Simulation summary

r²SCAN run on CaBe2Ge2-type Pt₂BaAs₂ finished: magnetic moment = 0.00 μ_B/atom
r²SCAN run on IrYbB₄ [Cmmm] finished: bulk modulus B0 = 227 GPa